Crystal  Case  Functional  Remark  Molecular adsorption energy (negative if bound) [eV]
amorphous SiO2 with 4.1 OH per nm²  MoCl5 adsorbed on a full inhibitor layer of trimethoxy(phenyl)silane (bound by SiPh(OMe)3 + H* → SiC8H11O2* + CH4O; 2.1 per nm²), less one molecule per cell,, 1.45 nm² cell  r2SCAN+rVV10  not checked against measurements; one patch of a glass that a learned potential made; the reference layer relaxed to a lower form; the slab has a lower form  -1.19